DFT results

SnP2O7 (P21/c) | a calculation of effective masses (r2SCAN on HSE06's structure, without spin-orbit coupling) | energy separation to the next band at the valence band maximum: 0.04 eV